Calculated properties

With r2SCAN, we obtain for Ta$_3$AlC$_2$ MAX phase a shear modulus of 171 GPa and a Young's modulus (Y) of 413 GPa.
With r²SCAN+rVV10, we obtain for a rutile-type IrO$_2$(100)/zircon-type HfSiO$_4$(101) stack a shortest nearest-neighbor distance across the interface of 2.09 Å and an interface dipole potential of 2.05 eV.
With a dielectric-dependent hybrid + SOC, we obtain for a BiAlO$_3$/NaSbO$_3$ heterostructure, pseudomorphic on NaSbO$_3$(001) (remark: this method failed a lab check: barrier for electrons) a conduction-band edge of NaSbO$_3$ above that of BiAlO$_3$ of -0.592 eV.
Calculations on the cubic RbI(100)/orthorhombic Bi$_2$TeO$_6$(010) interface with r²SCAN+rVV10 with HSE06 band edges yield a valence-band edge of RbI above that of Bi$_2$TeO$_6$ of 0.770 eV and a conduction-band edge of RbI above that of Bi$_2$TeO$_6$ of 2.41 eV.
Calculations on a Si$_{0.5}$Ge$_{0.5}$/Si$_{0.78125}$Ge$_{0.21875}$ heterostructure, pseudomorphic on Si(001) with HSE06 + SOC yield a conduction-band edge of Si$_{0.78125}$Ge$_{0.21875}$ above that of Si$_{0.5}$Ge$_{0.5}$ of -0.116 eV, a valence-band edge of Si$_{0.5}$Ge$_{0.5}$ above that of Si$_{0.78125}$Ge$_{0.21875}$ of 0.291 eV, a theoretical band gap E$_g$ of Si$_{0.5}$Ge$_{0.5}$ of 0.781 eV and a theoretical band gap E$_g$ of Si$_{0.78125}$Ge$_{0.21875}$ of 0.956 eV.
With r²SCAN+rVV10, we obtain for P63/mmc Cr2AlC(0001) on P42/nmc HfO2(101) (remark: this method failed a lab check: work of separation) a separation work of 2.27 J m-2.
Calculations on the cubic CdSe(110)/monoclinic ScTaO$_4$(110) interface with r²SCAN+rVV10 with HSE06 band edges yield a valence-band edge of CdSe above that of ScTaO$_4$ of 2.38 eV and a conduction-band edge of CdSe above that of ScTaO$_4$ of -2.02 eV.
With r²SCAN+rVV10 with HSE06 band edges, we obtain for the rhombohedral KYS$_2$(10$\bar{1}$4)/rhombohedral KHoS$_2$(10$\bar{1}$4) interface (remark: 4f levels left out) a valence-band edge of KYS$_2$ above that of KHoS$_2$ of -0.128 eV and a conduction-band edge of KYS$_2$ above that of KHoS$_2$ of -0.0561 eV.